Computed values

crystal & symmetry & theory & formation energy [eV/atom] \\
\hline
ZrCoP & Pnma & r2SCAN & -1.14 \\
V$_{2}$TiB$_{2}$ & Pmc2$_{1}$, #26 & r2SCAN & -0.73 \\
Cs2BaI4 & Imma & PBE & -1.66 \\
Mn$_{3}$Co$_{2}$NaO$_{8}$ & C2/m, #12 & r2SCAN & -1.79 \\
TaLiTeO$_{6}$ & R3, #146 & r2SCAN & -2.08 \\
Gd2RuAl3 & P63/mmc & PBE & -0.59 \\
KLi2Bi & Fm-3m & r2SCAN+rVV10 & -0.55 \\
AlPtLaSi$_{2}$ & I4mm, #107 & r2SCAN & -0.88 \\